DFT results

When thulium iron garnet (Tm3Fe5O12) is calculated with r²SCAN+U+rVV10, the volume is 11 Å³/atom.
We ran r²SCAN+rVV10 on CuUO3Cl (Imma) and found that its volume is 18 Å³/atom.